First-principles data

| crystal | symmetry | system | method | result | experiment |
|---|---|---|---|---|---|
| MnAl12 | Im-3 | +1.5% uniaxial strain along [111] | r²SCAN | lattice constant a 7.431 Å; density 3.066 g/cm³; mean distance to the nearest neighbour 2.647 Å; shortest distance from Al to its first shell of neighbours 2.634 Å; longest distance from Al to its first shell of neighbours 2.910 Å; mean transverse strain -0.253 % | unstrained MnAl12 (1/0 cubic approximant, Im-3): a = 7.5 Å |
| Ti$_{3}$Nb$_{3}$Ge$_{4}$ | Amm2, orthorhombic | (001) plane strained biaxially by +1% | r²SCAN | lattice constant a 3.544 Å; lattice constant b 9.707 Å; lattice constant c 9.600 Å; density 7.169 g/cm³; mean distance to the nearest neighbour 2.586 Å; shortest distance from Nb to its first shell of neighbours 2.631 Å | - |